monoclinic Hf2 N4 Ti1 Zr1 [C2/m]
functional: DFT-PBEsol
mean density of states in a window of roughly ±0.2 eV centred on EF: 0.361 states/eV per atom

monoclinic Al1 Au6 Ba2 Tl5 [Pm]
functional: r2SCAN+D4
enthalpy of formation: -0.39 eV atom⁻¹